Q: What does r2SCAN+rVV10 give for WCu₂O₄ in P2/c?
A: The density is 7.33 g/cm³, the energy above competing phases is 47 meV/atom and the cohesive energy is 5.53 eV/atom.

Task: estimate the r2SCAN+rVV10 result for Rb2PbF6 in P-3m1.
Answer: density 5.39 g/cm³, energy above competing phases -58 meV/atom and cohesive energy 3.80 eV/atom

Q: What does r2SCAN+U give for O3-NaCrO2 in R-3m?
A: The density is 4.37 g/cm³.

Q: What does r2SCAN give for WN in Pm-3m?
A: The density is 14.29 g/cm³, the cohesive energy is 6.86 eV/atom and the states at Fermi level is 0.257 per eV per atom.
Experimentally, WN (hexagonal, P-6m2) has a density of 15940 kg/m³.

Q: What does r2SCAN give for Sn₃PdIr₂Y₃ in P6̄2m?
A: The density is 9.69 g/cm³, the energy above competing phases is 15 meV/atom, the cohesive energy is 5.42 eV/atom and the states at Fermi level is 0.38 per eV per atom.

Task: estimate the r2SCAN result for Sn₃RuZr₂Hf₃ in P6₃/mcm.
Answer: density 10.22 g/cm³, cohesive energy 5.69 eV/atom and states at Fermi level 0.659 per eV per atom

Task: estimate the r2SCAN+U result for FeLi₂Cl₅ in C2/c.
Answer: density 2.54 g/cm³ and energy above competing phases 25 meV/atom

Q: What does r2SCAN give for ordered W₀.₅Mo₀.₅B₂ in P6̄m2?
A: The density is 9.79 g/cm³, the cohesive energy is 6.79 eV/atom and the states at Fermi level is 0.24 per eV per atom.

Q: What does r2SCAN+rVV10 give for Rb₂Se in P6̄2m?
A: The density is 3.66 g/cm³, the energy above competing phases is -160 meV/atom and the cohesive energy is 2.71 eV/atom.
In experiments on Rb2Se (Fm-3m), the density is 3.22 g/cm³ and the cohesive energy is 2.78 eV per atom (heats of formation).

Task: estimate the r2SCAN result for PtRuV in Cmmm.
Answer: density 13.77 g/cm³, cohesive energy 6.00 eV/atom and states at Fermi level 0.55 per eV per atom

Task: estimate the PBE result for AlCuNb in Cmcm.
Answer: density 6.88 g/cm³, energy above competing phases -55 meV/atom, cohesive energy 4.96 eV/atom and states at Fermi level 0.47 per eV per atom

Task: estimate the PBE result for Nb₂Tm₄O₁₁ in P1.
Answer: density 8.06 g/cm³

Q: What does PBE give for PbFCl-type SrClF?
A: The density is 3.85 g/cm³, the energy above competing phases is -29 meV/atom and the cohesive energy is 4.67 eV/atom.

Task: estimate the r2SCAN result for CaCo2Si5 in P4mm.
Answer: density 4.28 g/cm³, energy above competing phases 107 meV/atom, cohesive energy 4.71 eV/atom and states at Fermi level 0.43 per eV per atom

Task: estimate the vdW-DF3-opt2 result for ScCuBaSe₃ in C2/m.
Answer: density 5.48 g/cm³

Task: estimate the r2SCAN+rVV10 result for Y₈P₃I₈ in R3̄m.
Answer: density 5.01 g/cm³, energy above competing phases 26 meV/atom, cohesive energy 4.61 eV/atom and states at Fermi level 0.28 per eV per atom

Q: What does r2SCAN+rVV10 give for CaFeO2Br in P4/nmm?
A: The density is 4.11 g/cm³ and the cohesive energy is 4.92 eV/atom.

Task: estimate the r2SCAN result for Ba3(AsO4)2 in R-3m.
Answer: density 5.57 g/cm³, energy above competing phases -171 meV/atom and cohesive energy 5.18 eV/atom
When Ba3(AsO4)2 (R-3m) is measured, the density is 5.6 g/cm³ (trigonal).

Task: estimate the r2SCAN+rVV10 result for cubic Cs₃Sb.
Answer: density 4.61 g/cm³, energy above competing phases 5 meV/atom and cohesive energy 1.86 eV/atom
In the lab, it shows a density of 4.4 g/cm³ (cubic).

Task: estimate the r2SCAN result for CrNaH₄ in P2₁.
Answer: density 2.23 g/cm³, energy above competing phases 64 meV/atom and cohesive energy 2.40 eV/atom

Q: What does r2SCAN give for SnS₂ in P4₂/nmc?
A: The density is 3.73 g/cm³ and the cohesive energy is 3.46 eV/atom.
In the lab, SnS2 (P-3m1) shows a cohesive energy of 3.49 eV per atom (heats of formation). In the lab, SnS2 (berndtite, P-3m1) shows a density of 4.5 g/cm³ (synthetic).

Task: estimate the r2SCAN result for MnCuNa₂F₆ in P2₁/c.
Answer: density 3.84 g/cm³, energy above competing phases 18 meV/atom and cohesive energy 4.09 eV/atom

Q: What does PBE give for MoSi₂ in C222?
A: The density is 6.21 g/cm³, the energy above competing phases is 19 meV/atom, the cohesive energy is 5.62 eV/atom and the states at Fermi level is 0.026 per eV per atom.
Experimentally, MoSi2 (C11_b, I4/mmm) has a density of 6.31 g/cm³.

Task: estimate the r2SCAN+U result for ReCrK₂O₆ in Fm3̄m.
Answer: density 5.90 g/cm³ and energy above competing phases 62 meV/atom